Calculated properties

tetragonal Mo1 N6 Nb2 Ti3 [P4/mmm, tetragonal] by DFT (PBEsol) -> formation enthalpy -1.39 eV/atom
Ruddlesden–Popper Li<sub>2</sub>SrNb<sub>2</sub>O<sub>7</sub> [Cmcm, orthorhombic], ε<sub>biax</sub> = -1.5% in the (001) plane by DFT (PBE) -> elastic strain energy 3.788 meV/atom, direction-averaged in-plane stress σ<sub>ip</sub> (positive for tension) -3.266 GPa
hexagonal N2 Ta1 Ti1 [P-6m2, hexagonal], P = 4 GPa by DFT-LDA -> a-axis length 2.909 angstrom, c-axis length 5.259 angstrom, mass density 11.07 g/cm3, ⟨d<sub>NN</sub>⟩ 2.126 angstrom, shortest bond length from Ta to its first coordination sphere 2.147 angstrom, distance from tantalum to the furthest atom in its first coordination sphere 2.147 angstrom
trigonal Al1 Ga1 In2 N4 [P3m1, trigonal], ε<sub>biax</sub> = -1% in the (0001) plane by GFN1-xTB (tight binding) -> atomic volume 14.8 Å^3/atom